Within GGA-PBE, the (101) face of Ni2Pd (I4/mmm, No. 139) (film thickness 10.3 Å) is found to have a mean distance to the nearest neighbour of 2.462 Å, a distance between the film's outermost nuclei of 8.931 Å and a shortest distance between two atoms of 2.384 Å. Within PW91, the (010) face of VTiO4 (Cmmm, No. 65) (film thickness 13.2 Å) is found to have a magnetic moment of 0.17 μB per atom. The (100) face of ordered PtGe0.5Si0.5 (Pmn2_1, No. 31) (film thickness 3.6 Å) was studied in GGA-PBEsol, where its surface energy equals 1.13 J/m². Within DFT-LDA, the (11-20) surface of Al2AsP (P3m1) (11.9 Å film) (remark: doubtful: it includes the strain energy of another functional's geometry) is found to have a surface energy of 0.90 J/m². Within r²SCAN, CdPbCs2Br3Cl3 (Pmmm, No. 47) is found to have a density of 4.379 g/cm³, a mean distance to the nearest neighbour of 2.958 Å, a lattice constant a of 5.620 Å, a lattice constant b of 5.802 Å, a lattice constant c of 10.83 Å and a mean distance from Br to its 2 nearest neighbours of 2.871 Å. The (100) face of NiCoGe2 (Pmn2_1, No. 31) (film thickness 6.8 Å) was studied in GGA-PBE, where its mean distance to the nearest neighbour equals 2.328 Å, its distance between the film's outermost nuclei equals 5.120 Å and its shortest distance between two atoms equals 2.310 Å. Within PBE+D3, a neutral Ge-on-Mg antisite in MgZnSiGeO6 (R3) (40-atom cell) is found to have a calculated widest gap near the Fermi level of 1.839 eV and a calculated gap between filled and empty levels of 1.839 eV. The (001) face of Co4Ru (C2/m, No. 12) (film thickness 15.8 Å) was studied in PET-OMat-S (machine-learned potential), where its surface energy equals 2.69 J/m². Iridium at the platinum position in MnP-type PtSi (1 of 16 replaced) was studied in GGA-PBE, where its substitution energy equals -0.33 eV. Within r²SCAN, neutral antisite tungsten on the titanium sublattice in W2Ti (Cmmm, No. 65) (36-site supercell, μ_W at the W-rich limit) (remark: doubtful: it includes the strain energy of another functional's geometry) is found to have a formation energy of -0.31 eV. AlNiReLu (F-43m, No. 216) was studied in GGA-PBEsol, where its density of states within about 0.4 eV of the Fermi level equals 0.788 states/eV per atom. A sheet of Sn2SSe3 (Cm) (2 layers) was studied in PBE+D3(BJ) (remark: doubtful), where its ionization energy equals 5.92 eV.